hexafluoroacetylacetone (enol) adsorbed on bare β-Si3N4(0001), coverage 0.67 per nm², reacted: split into C5HO2F6 (on N and Si) and H (on N), 1 O-H bond opened
functional: RPBE-D3//r2SCAN+rVV10
remark: not checked against measurements; the surface is metastable, as it has a lower form; other products may be lower
adsorption energy with surface reaction, referenced to the gas-phase molecule (exothermic negative): -6.56 eV

hexafluoroacetylacetone (enol) adsorbed on Si(100)-(2×1), with one NH2 and one H on each dimer, and every NH2 on the same side of the row, coverage 0.85 per nm², reacted: 1 of its O on 1 Si, 1 of its C on 1 Si, inserted into a surface bond, and in the surface 1 Si-Si bond opened
functional: RPBE-D3//r2SCAN+rVV10
remark: not checked against measurements; other products may be lower
adsorption energy with surface reaction, referenced to the gas-phase molecule (exothermic negative): -0.96 eV

OH adsorbed on GaN(10-10) with one NH2 on each top Ga and one H on each top N, coverage 1.01 per nm², reacted: its O on 1 Ga, H2N came loose from the slab, and in the surface 1 Ga-N bond opened
functional: ωB97M-V//r2SCAN+rVV10
remark: not checked against measurements; other products may be lower
adsorption energy with surface reaction, referenced to the gas-phase molecule (exothermic negative): -1.25 eV

PH3 adsorbed on the bare (110) facet of Nb, coverage 0.81 per nm², reacted: split into P (on Nb) and 3 × H (on Nb), 3 P-H bonds opened
functional: r2SCAN+rVV10
remark: this method missed its lab check; other products may be lower
adsorption energy with surface reaction, referenced to the gas-phase molecule (exothermic negative): -4.88 eV

Ta(NtBu)(NEt2)3 adsorbed on hydroxylated β-Ga2O3(010), with 5.8 terminal OH and 5.8 bridging OH per nm², coverage 0.49 per nm², reacted: TaC16H40N4 (with H from the surface, on O)
functional: RPBE-D3//r2SCAN+rVV10
remark: not checked against measurements; other products may be lower
adsorption energy with surface reaction, referenced to the gas-phase molecule (exothermic negative): -1.84 eV

CF2 on the pristine TiO2-terminated (001) surface of tetragonal SrTiO3, coverage 0.83 per nm², reacted: split into CF (on O and Ti) and F (on Sr and Ti), 1 C-F bond opened
functional: RPBE-D3//r2SCAN+rVV10
remark: not checked against measurements; the real surface's reconstruction is left out; other products may be lower
adsorption energy with surface reaction, referenced to the gas-phase molecule (exothermic negative): -3.11 eV

XeF2 on the bare (0001) facet of hexagonal La2O3, coverage 0.83 per nm², reacted: split into Xe (on La) and 2 × F (on La), 2 Xe-F bonds opened
functional: RPBE-D3//r2SCAN+rVV10
remark: not checked against measurements; other products may be lower
adsorption energy with surface reaction, referenced to the gas-phase molecule (exothermic negative): -3.79 eV

Hf(NEtMe)4 adsorbed on bare TiN(111), ending in Ti, coverage 0.68 per nm², reacted: split into HfC12H29N4 (on Ti) and 3 × H (on Ti), 4 C-H bonds opened and 1 Hf-H bond formed
functional: rev-vdW-DF2
remark: the same calculation in r2SCAN+rVV10 missed its lab check; other products may be lower
adsorption energy with surface reaction, referenced to the gas-phase molecule (exothermic negative): -8.55 eV